Computed values

* PtHg (space group P4/mmm), (1 1 0) slab, film 12.6 angstroms in thickness: SG4 vacuum work function 4.63 eV
* Cu2VS4 (space group P-42m), nanosheet, 2 monolayers: rVV10 vacuum work function 6.07 eV
* Au2Ag3 (space group R-3m), (0001) slab, film 11.8 angstroms in thickness: r2SCAN+SOC vacuum work function 4.57 eV
* La2PdAs (space group Cmcm), (001) surface, 8.7 Å film: DFT-r2SCAN vacuum work function 2.89 eV
* CaBi, (10-10) film, about 13 Å thick, with Ba for the outermost Ca: DFT-PBEsol (remark: doubtful) vacuum work function 1.36 eV
* CuTiGe (space group Pnma), (0 1 0) slab, film 5.7 angstroms in thickness: DFT-PBEsol vacuum work function 4.50 eV
* Sc3GeS2, film, in (001) orientation,, thickness ≈ 11 Å, indexed as {110} in the underlying cubic cell, Y substituted for the outermost Sc: HSE12s vacuum work function 2.14 eV
* NaBa2RuO6 (space group Fm-3m), (1 1 0) slab, film 8.7 angstroms in thickness: DFT-r2SCAN vacuum work function 4.82 eV
* Sc3Pd2Zn (space group P4/mmm), (1 1 0) slab, film 7.0 angstroms in thickness: r2SCAN+SOC vacuum work function 3.65 eV
* TcP3 (space group Pnma), (010) surface, 4.6 Å film: DFT (LDA) vacuum work function 4.33 eV
* LaNi4In6 (space group I-42m), (001) surface, 14.2 Å film: HISS vacuum work function 4.35 eV
* TiV6Mo5 (space group Cmmm), (010) surface, 12.9 Å film: DFT-PBEsol vacuum work function 4.77 eV
* La9Ga4 (space group I4/m), (1 0 1) slab, film 9.3 angstroms in thickness: DFT-r2SCAN vacuum work function 2.49 eV
* In4Bi (space group C2/m), (0 0 1) slab, film 11.0 angstroms in thickness: DFT-PBEsol vacuum work function 3.96 eV
* ordered Hf0.5Zr0.5Ge (space group Pmc21), (0 1 0) slab, film 5.3 angstroms in thickness: rev-vdW-DF2 vacuum work function 4.15 eV
* Si2Te, sheet: optB86b-vdW vacuum work function 4.14 eV
* hcp Au (space group P63/mmc), (11-20) surface, 4.3 Å film: HSE03 (remark: doubtful) vacuum work function 5.17 eV [experiment: Au (Fm-3m): work function 5.31 eV (photoelectric)]
* VNi5 (space group Cmmm), (1 0 0) slab, film 5.2 angstroms in thickness: r2SCAN+rVV10 vacuum work function 4.85 eV
* Zr4NiGe (space group I422), (1 0 0) slab, film 13.0 angstroms in thickness: MS1 vacuum work function 2.91 eV
* Mg2Rh3Ge2 (space group R-3m), (10-11) slab, film 10.9 angstroms in thickness: OFR2 vacuum work function 4.14 eV
* V3Mo3Si2 (space group R32), (10-10) slab, film 5.8 angstroms in thickness: DFT-r2SCAN vacuum work function 4.15 eV
* Ni4Au2Sn7, (001) film, about 8 Å thick (on the ordered crystal's own axes), with Si for the outermost Sn: OFR2 vacuum work function 4.71 eV
* ScFe4As2 (space group P42/mnm), (1 0 0) slab, film 10.4 angstroms in thickness: DFT (LDA) vacuum work function 4.60 eV
* Co2Sb3 (space group R-3c), (10-11) surface, 10.5 Å film: DFT-r2SCAN vacuum work function 4.64 eV
* Mn2GaGe (space group I4mm), (1 1 0) slab, film 5.7 angstroms in thickness: DFT-HSE06 vacuum work function 4.11 eV
* Sc3CF3 (space group R-3), nanosheet, 1 monolayer: r2SCAN+D3(BJ) vacuum work function 3.28 eV
* Y5AuSe4 (space group I4/m), (1 0 0) slab, film 9.0 angstroms in thickness: DFT-HSE06 vacuum work function 2.79 eV
* LaRu2AlO6 (space group Pmn21), (0 1 0) slab, film 11.1 angstroms in thickness: DFT-r2SCAN vacuum work function 3.38 eV
* TiV5 (space group Cmmm), (1 0 0) slab, film 4.3 angstroms in thickness: DFT-r2SCAN vacuum work function 4.39 eV
* LaAu2Ag2 (space group I4/mmm), (1 0 0) slab, film 4.0 angstroms in thickness: r2SCAN+SOC vacuum work function 4.02 eV
* Sc6NiZn5 (space group Cmmm), (0 1 0) slab, film 20.8 angstroms in thickness: r2SCAN+rVV10 vacuum work function 3.95 eV
* RhPt5Pd4 (space group P4/mmm), (1 1 0) slab, film 3.9 angstroms in thickness: vdW-DF-C09 vacuum work function 5.46 eV